DFT results

Q: What does LDA give for HfTi3O8 (P2/m) (remark: doubtful)?
A: The mean electron mass is 0.84 electron masses.

Task: estimate the PBE+D3(BJ) result for Sb2ClBr5 (Amm2) (remark: doubtful).
Answer: mean electron mass 1.42 electron masses

Q: What does r²SCAN give for Sr2AlNbO6 (strontium aluminum niobate) (P4/mmm) (in the unit cell of Sr2ScNbO6) (remark: doubtful)?
A: The mean electron mass is 0.46 electron masses.

Task: estimate the PBE+D4 result for Cd5S3Se2 (R3m) (+1.5% [0001] uniaxial strain).
Answer: mean electron mass 0.09 electron masses

Q: What does GFN1-xTB (tight binding) give for WMoS2Se2 (Pm) (-1% biaxial strain in the (001) plane)?
A: The mean electron mass is 0.75 electron masses.

Task: estimate the PBEsol result for GeSi2 (P-3m1) (remark: doubtful: the gap is so narrow that the bands may be inverted).
Answer: mean electron mass 0.27 electron masses

Task: estimate the PBE result for HfMoO5 (Pm) (+3% biaxial strain in the (001) plane, other dimensions held) (remark: doubtful: the k-points may have missed a band edge, or a crossing of bands).
Answer: mean electron mass 1.40 electron masses

Q: What does r2SCAN+rVV10 give for TaVMoO8 (P1) (P1 ordered phase, 100% dissimilar pairs)?
A: The mean electron mass is 0.76 electron masses.

Task: estimate the PBEsol result for Ba3WO6 (tribarium tungstate) (R-3) ((0001) in-plane biaxial strain of +1.6%, no out-of-plane cell relaxation).
Answer: mean electron mass 1.01 electron masses

Q: What does PBE+D3(BJ) give for Al4SeS3 (P-6m2)?
A: The mean electron mass is 0.53 electron masses.

Task: estimate the PBE result for LuBiAl2O6 (R32).
Answer: mean electron mass 0.41 electron masses

Task: estimate the PBE result for TlCl (thallium chloride) (F-43m).
Answer: mean electron mass 0.73 electron masses
When TlCl (Pm-3m) is measured, the electron mass is 0.56 m_e (polaron mass, low temperature, cyclotron resonance).

Q: What does PBE give for YScAlN3 (P3m1)?
A: The mean electron mass is 0.28 electron masses.

Task: estimate the PBEsol result for AsNbO4 (Cmmm).
Answer: mean electron mass 0.22 electron masses

Q: What does PBE+D3(BJ) give for a two-dimensional crystal of Al6Te3Se2S?
A: The mean electron mass is 0.36 electron masses.

Task: estimate the PBEsol result for SnGeSi2O8 (Imm2) (-2% biaxial strain in the (010) plane).
Answer: mean electron mass 0.34 electron masses

Task: estimate the r2SCAN+rVV10 result for tetragonal lithium indium oxide.
Answer: mean electron mass 0.31 electron masses

Q: What does LDA give for ceria (CeO2) (Fm-3m) (-2% isotropic strain within the (111) plane) (remark: doubtful)?
A: The mean electron mass is 3.22 electron masses.

Q: What does PBEsol give for ScAgZr2O6 (I-42m)?
A: The mean electron mass is 0.42 electron masses.

Task: estimate the PBEsol result for cubic rubidium lead iodide.
Answer: mean electron mass 0.15 electron masses

Task: estimate the PBEsol result for rhombohedral BiAlO3 (+1.2% [0001] uniaxial strain).
Answer: mean electron mass 0.40 electron masses

Task: estimate the mBJ result for BaPbTi2O6 (P4/mmm) (remark: doubtful).
Answer: mean electron mass 0.85 electron masses

Q: What does LDA give for BeCd2HgTe4 (Pmm2)?
A: The mean electron mass is 0.07 electron masses.

Task: estimate the r²SCAN result for ScCu2GaO4 (P-3m1) (at 6 GPa).
Answer: mean electron mass 0.50 electron masses